Computed values

DFT (r2SCAN) predicts that the (111) Hf₂BN surface (Cmcm, no. 63) has a vacuum work function of 3.19 eV.
r²SCAN+rVV10 gives the (110) surface of HfRuTe (F-43m) an E_vac − E_VBM of 3.91 eV.
DFT (r2SCAN) gives a neutral Fe vacancy in LiFeIr3Al (P-6) (Fe-rich) a defect formation energy of 1.10 eV.
r²SCAN+rVV10 gives the (101̄0) AlSb₃ surface (P6₃mc, no. 186) an E_vac − E_VBM of 4.91 eV.
DFT (r2SCAN) gives the (301) surface of Mo3NiPt2 (P21/m) (no spin) a surface energy σ of 2.61 J/m2.
hybrid DFT (HSE06) gives NaSr₄YB₄O₁₂ (P2/m, no. 10) a net magnetization of 0.00 μB/atom.
DFT (r2SCAN) gives Nb₃AcO₉ (Pna2₁, no. 33) a mass per unit volume of 6.64 g/cm³, a formation energy with respect to competing phases of -11 meV/atom and a cohesive energy (E_coh) of 6.87 eV per atom.
HSEsol predicts that BeAl4GeN6 (P21) has a calculated band gap of 5.33 eV.